Simulation summary

HSE06 run on rhombohedral CuRb2Cs3Sb2 (10-10) surface [R-3m], 9.0 Å slab (remark: doubtful: the gap is so narrow that the bands may be crossed or inverted) finished: computed lowest direct band-gap energy E_dir = 0.199 eV
TM run on orthorhombic Sn2Ge3Si3 [Amm2] finished: computed occupied-unoccupied gap = 0.031 eV
r2SCAN run on orthorhombic InPt3Rh (001) surface [Cmcm], 7.9 Å slab finished: work function Φ = 5.07 eV
vdW-DF3-opt1 run on tetragonal Ti2C (dititanium carbide) [I41/amd], Mg_Ti, 1 of 16 replaced (remark: doubtful: it includes the strain energy of another functional's geometry) finished: energy of substitution = 1.97 eV
optB88-vdW run on tetragonal Co2FeW [P4/mmm], Ti_W, 1 of 8 replaced finished: DOS within ~0.4 eV of E_F = 1.037 states/eV per atom
r2SCAN+D3(BJ) run on trigonal RhAg2Br6 [P-31m], freestanding sheet, 2L finished: mean nearest-neighbour (NN) spacing = 2.557 Å, thickness between the outermost atoms = 8.913 Å, average layer spacing d_avg = 5.996 Å
HSE06 run on orthorhombic InMo3Cr2V6 [Immm] finished: computed energy band gap = 0.00 eV
PBEsol run on orthorhombic Mo8TaTi3 (001) surface [Immm], 4.8 Å slab finished: work function Φ = 3.95 eV
r2SCAN+SOC run on cubic Tl2PtCl6 (thallous chloroplatinate) [Fm-3m], (111) face, 22.4 Å slab finished: computed lowest direct band-gap energy E_dir = 1.823 eV
PBEsol run on trigonal GaIn2PSb2 [P3m1] finished: heat of formation = -0.09 eV per atom
PBEsol run on Sc5SbSe4 [Immm], (100) surface, 11.0 Å film finished: DOS within ~0.2 eV of E_F = 0.613 states/eV per atom
PBEsol run on tetragonal Ir4ScY3 [P4/mmm] finished: heat of formation = -0.79 eV per atom
TASK run on MgSc3Au2 [Pmc21], neutral Au vacancy (next to 4 Mg and 5 Sc), 24-atom cell finished: DOS within ~0.4 eV of E_F = 0.588 states/eV per atom
HSE06 run on 6H-carborundum, Ru_Si (site 2 of 3), 1 of 24 replaced finished: computed largest energy gap near the Fermi level = 1.541 eV, computed occupied-unoccupied gap = 1.541 eV [experiment: undoped SiC (6H, P63mc): band gap 3.03 eV (300 K)]
PET-OMat-S (machine-learned potential) run on monoclinic GaAlAg2S2Te2 [C2] finished: volume = 26.4 Å³/atom
r2SCAN run on tetragonal Ga2Te5 (digallium pentatelluride) [I4/m], Be_Te (4-fold site), 1 of 20 replaced finished: unit-cell parameter a = 8.096 Å, unit cell dimension c = 6.902 Å, average distance from the impurity site to the 4 nearest atoms = 2.681 Å, relative change in volume per atom = -1.351 %
PBEsol run on tetragonal Sn2Pb2SSe3 [P4mm] finished: C44 = 16.19 GPa, Poisson's ratio (Hill) = 0.257, longitudinal wave velocity of the polycrystalline aggregate = 3.563 km/s, transverse elastic wave velocity in the polycrystal = 2.038 km/s, Debye temperature (elastic) = 225.5 K
r2SCAN run on cubic NbRuSr2O6 [Fm-3m], Ni_Ru, 1 of 4 replaced finished: unit-cell parameter a = 7.941 Å, average distance from the impurity site to the 6 nearest atoms = 1.980 Å, relative change in volume per atom = -0.932 %
HSE06 run on La3Au2Si4 [C2/m], (110) surface, 7.9 Å film finished: computed energy band gap = 0.00 eV
HSE06 run on BaCuSi [P-6m2], Mn substituting for Cu, 1 in 12 finished: DOS within ~0.4 eV of E_F = 0.530 states/eV per atom, spin polarisation in the vicinity of the Fermi level = 5.89 %, cell spin magnetic moment = 4.881 Bohr magnetons, largest local spin magnetic moment μ_spin = 4.347 Bohr magnetons
PBEsol run on Hf5Ti5Ge6 [Amm2], neutral Ge vacancy (site 3 of 4), 32-atom cell finished: DOS within ~0.4 eV of E_F = 0.727 states/eV per atom
PBEsol run on tetragonal In4Ir5Fe [P4/mmm] finished: net magnetization = 0.40 μB per atom
MVS run on tetragonal YLaSbO2 [I4mm], neutral V_Sb, 25 atoms/cell (remark: doubtful: the cell's symmetry or starting geometry may have kept it from a lower structure) finished: DOS within ~0.4 eV of E_F = 0.216 states/eV per atom
r2SCAN+SOC run on hexagonal palladium monotelluride, I_Te, 1 of 16 replaced (remark: doubtful: it includes the strain energy of another functional's geometry) finished: energy of substitution = 0.48 eV
PET-OMat-S (machine-learned potential) run on monoclinic Zn3Ag2Au6 (100) surface [C2/m], 9.2 Å slab finished: surface energy = 0.86 J/m2
EAM (force field) run on orthorhombic Mo10WTiTa4 [Cmmm] finished: compression modulus = 239 GPa
HSE06 run on tetragonal ZnRh4Ge2 [P4/mmm], neutral V_Zn, 28 atoms/cell finished: DOS within ~0.4 eV of E_F = 0.331 states/eV per atom
SevenNet-l3i5 (machine-learned potential) run on tetragonal AlGaPd (100) surface [I4mm], 8.3 Å slab finished: surface energy = 1.02 J/m2
r2SCAN run on rhombohedral Pt2RbSe3 [R-3m] finished: electron effective mass = 0.38 mₑ
r2SCAN run on chalcopyrite cadmium tin diarsenide, Ag_Cd, 1 of 8 replaced (remark: doubtful) finished: cell spin magnetic moment = 0.249 Bohr magnetons, largest local spin magnetic moment μ_spin = 0.028 Bohr magnetons
r2SCAN run on tetragonal Pd2HfSi2 [I4/mmm], neutral Pd_Hf, 25-atom simulation cell, with respect to the elemental phases finished: formation enthalpy = 1.91 eV
PBEsol run on LiInSe2 [R-3m] finished: unit-cell parameter a = 3.895 Å, unit cell dimension c = 19.25 Å, crystal density = 5.508 g/cm3, mean nearest-neighbour (NN) spacing = 2.757 Å, smallest interatomic separation = 2.751 Å [experiment: LiInSe2 (orthorhombic, Pna21): density 4.47 g/cm³]